Computed values

HgCr2O4 [#141] ((100) in-plane biaxial strain of -3%) was studied in PBEsol+DMFT, where its long-time d-shell moment in the paramagnet (maximum over sites) equals 2.935 μ_B and its maximum short-time (τ = 0) d-shell moment equals 3.069 μ_B. Within PBEsol+DMFT, Ni2PtAl3 [#156] ((10-10) in-plane biaxial strain of -1%) is found to have a long-time d-shell moment in the paramagnet (maximum over sites) of 0.094 μ_B, a maximum short-time (τ = 0) d-shell moment of 0.979 μ_B and a quasiparticle mass enhancement 1/Z of 1.203. CoTiCl6 [#148] was studied in PBEsol+DMFT, where its long-time d-shell moment in the paramagnet (maximum over sites) equals 2.962 μ_B and its maximum short-time (τ = 0) d-shell moment equals 2.974 μ_B. Within PBEsol+DMFT, Fe3Ir8 [#12] (sheared by +1.12% between the [001] and [010] axes) is found to have a long-time d-shell moment in the paramagnet (maximum over sites) of 1.176 μ_B, a maximum short-time (τ = 0) d-shell moment of 2.150 μ_B and a quasiparticle mass enhancement 1/Z of 1.806. Pd2NiIn [P4/mmm] was studied in PBEsol+DMFT, where its long-time d-shell moment in the paramagnet (maximum over sites) equals 0.731 μ_B, its maximum short-time (τ = 0) d-shell moment equals 1.046 μ_B and its quasiparticle mass enhancement 1/Z equals 5.092. YMn2Sn2 [I4/mmm] was studied in PBEsol+DMFT (remark: not the ground state), where its long-time d-shell moment in the paramagnet (maximum over sites) equals 3.031 μ_B and its maximum short-time (τ = 0) d-shell moment equals 3.303 μ_B. LuMn6Se8 [#225] was studied in PBEsol+DMFT (remark: not the ground state), where its long-time d-shell moment in the paramagnet (maximum over sites) equals 4.254 μ_B and its maximum short-time (τ = 0) d-shell moment equals 4.319 μ_B. Within PBEsol+DMFT, wolframite-type NiMoO4 ((001) biaxial strain, ε∥ = -3%, ε⊥ = 0) is found to have a long-time d-shell moment in the paramagnet (maximum over sites) of 1.796 μ_B and a maximum short-time (τ = 0) d-shell moment of 1.860 μ_B. Within PBEsol+DMFT, Fe5B2Si [#140] (uniaxial strain ∥ [100]: +1.6%) is found to have a long-time d-shell moment in the paramagnet (maximum over sites) of 1.197 μ_B, a maximum short-time (τ = 0) d-shell moment of 2.051 μ_B and a quasiparticle mass enhancement 1/Z of 2.619. Ta2Ru [#12] (uniaxial strain ∥ [100]: -2.4%) was studied in PBEsol+DMFT, where its long-time d-shell moment in the paramagnet (maximum over sites) equals 0.101 μ_B, its maximum short-time (τ = 0) d-shell moment equals 1.520 μ_B and its quasiparticle mass enhancement 1/Z equals 1.064. MgTaCo2 [#225] was studied in PBEsol+DMFT, where its long-time d-shell moment in the paramagnet (maximum over sites) equals 0.361 μ_B, its maximum short-time (τ = 0) d-shell moment equals 1.427 μ_B and its quasiparticle mass enhancement 1/Z equals 1.643. Within PBEsol+DMFT, MnZn2Al6 [#190] is found to have a long-time d-shell moment in the paramagnet (maximum over sites) of 1.144 μ_B, a maximum short-time (τ = 0) d-shell moment of 2.297 μ_B and a quasiparticle mass enhancement 1/Z of 1.613. Within PBEsol+DMFT, Hf5TaVC3 [P3m1] (at 4.5 GPa) is found to have a long-time d-shell moment in the paramagnet (maximum over sites) of 1.372 μ_B, a maximum short-time (τ = 0) d-shell moment of 2.310 μ_B and a quasiparticle mass enhancement 1/Z of 1.704. CrWO4 [#2] was studied in PBEsol+DMFT, where its long-time d-shell moment in the paramagnet (maximum over sites) equals 2.919 μ_B and its maximum short-time (τ = 0) d-shell moment equals 3.074 μ_B. RbKMoCl4Br2 [#5] (uniaxial strain ∥ [001]: -1.2%) was studied in PBEsol+DMFT, where its long-time d-shell moment in the paramagnet (maximum over sites) equals 1.874 μ_B and its maximum short-time (τ = 0) d-shell moment equals 2.287 μ_B. Within PBEsol+DMFT, Co4Cu3Ni [Immm] is found to have a long-time d-shell moment in the paramagnet (maximum over sites) of 1.310 μ_B, a maximum short-time (τ = 0) d-shell moment of 1.740 μ_B and a quasiparticle mass enhancement 1/Z of 3.738. Within PBEsol+DMFT, Mo3Rh [Pm-3n] (-0.75% biaxial strain in the (110) plane) is found to have a long-time d-shell moment in the paramagnet (maximum over sites) of 0.143 μ_B, a maximum short-time (τ = 0) d-shell moment of 1.780 μ_B and a quasiparticle mass enhancement 1/Z of 1.167. ZnFeIr2 [#225] was studied in PBEsol+DMFT, where its long-time d-shell moment in the paramagnet (maximum over sites) equals 2.778 μ_B and its maximum short-time (τ = 0) d-shell moment equals 2.956 μ_B. Co4Cu3Al [Cm] was studied in PBEsol+DMFT, where its long-time d-shell moment in the paramagnet (maximum over sites) equals 0.756 μ_B, its maximum short-time (τ = 0) d-shell moment equals 1.590 μ_B and its quasiparticle mass enhancement 1/Z equals 2.006. Within PBEsol+DMFT, Fe3Ge [#221] ((001) in-plane biaxial strain of +1%) is found to have a long-time d-shell moment in the paramagnet (maximum over sites) of 1.879 μ_B and a maximum short-time (τ = 0) d-shell moment of 2.368 μ_B. Within PBEsol+DMFT, V3Se4Te2 [#156] is found to have a long-time d-shell moment in the paramagnet (maximum over sites) of 0.754 μ_B, a maximum short-time (τ = 0) d-shell moment of 1.996 μ_B and a quasiparticle mass enhancement 1/Z of 1.676. Within PBEsol+DMFT, Ru11Si5 [Pm-3m] (on the lattice of Fe11Si5) is found to have a long-time d-shell moment in the paramagnet (maximum over sites) of 0.315 μ_B, a maximum short-time (τ = 0) d-shell moment of 1.513 μ_B and a quasiparticle mass enhancement 1/Z of 1.264. LaFe2Sn [P63/mmc] (on the lattice of LaFe2Ge) was studied in PBEsol+DMFT, where its long-time d-shell moment in the paramagnet (maximum over sites) equals 1.023 μ_B, its maximum short-time (τ = 0) d-shell moment equals 1.941 μ_B and its quasiparticle mass enhancement 1/Z equals 2.540. TaCo3Al2 [P4/mmm] was studied in PBEsol+DMFT, where its long-time d-shell moment in the paramagnet (maximum over sites) equals 0.143 μ_B, its maximum short-time (τ = 0) d-shell moment equals 1.394 μ_B and its quasiparticle mass enhancement 1/Z equals 1.297. Within PBEsol+DMFT, Sr2Rh4CuSb3 [#115] is found to have a long-time d-shell moment in the paramagnet (maximum over sites) of 0.104 μ_B, a maximum short-time (τ = 0) d-shell moment of 1.155 μ_B and a quasiparticle mass enhancement 1/Z of 1.094. MnFe4Al3 [#123] (uniaxial strain ∥ [001]: -1%) was studied in PBEsol+DMFT, where its long-time d-shell moment in the paramagnet (maximum over sites) equals 1.758 μ_B and its maximum short-time (τ = 0) d-shell moment equals 2.524 μ_B. wolframite-type NiWO4 (ε = +4.5% along [010], all other strain components zero) was studied in PBEsol+DMFT, where its long-time d-shell moment in the paramagnet (maximum over sites) equals 1.873 μ_B and its maximum short-time (τ = 0) d-shell moment equals 1.911 μ_B. CdMnSn [P4/nmm] was studied in PBEsol+DMFT (remark: not the ground state), where its long-time d-shell moment in the paramagnet (maximum over sites) equals 3.479 μ_B and its maximum short-time (τ = 0) d-shell moment equals 3.621 μ_B. Within PBEsol+DMFT, CaWMnP2 [#119] (uniaxial strain ∥ [100]: -1%) is found to have a long-time d-shell moment in the paramagnet (maximum over sites) of 2.209 μ_B and a maximum short-time (τ = 0) d-shell moment of 2.704 μ_B. V2Ga3 [#2] was studied in PBEsol+DMFT, where its long-time d-shell moment in the paramagnet (maximum over sites) equals 0.197 μ_B, its maximum short-time (τ = 0) d-shell moment equals 1.900 μ_B and its quasiparticle mass enhancement 1/Z equals 1.276. Co3Fe [#194] was studied in PBEsol+DMFT, where its long-time d-shell moment in the paramagnet (maximum over sites) equals 1.538 μ_B, its maximum short-time (τ = 0) d-shell moment equals 2.269 μ_B and its quasiparticle mass enhancement 1/Z equals 2.325. MnNi6Zn [#187] (ε = -3.6% along [1-100], all other strain components zero) was studied in PBEsol+DMFT, where its long-time d-shell moment in the paramagnet (maximum over sites) equals 3.328 μ_B and its maximum short-time (τ = 0) d-shell moment equals 3.533 μ_B.